cubic Y2O3, O self-interstitial, charge 0, atom: Y with 7 O at 2.21 to 2.36 Å, 2.2 Å from the defect
functional: HSE06 ΔSCF on r²SCAN geometries
remark: such values missed their lab check, which had only other elements
Y 3d core-level shift relative to the same site in the perfect crystal: -0.20 eV
Y 3d core-level binding energy shift relative to the average over Y sites in the perfect crystal: -0.23 eV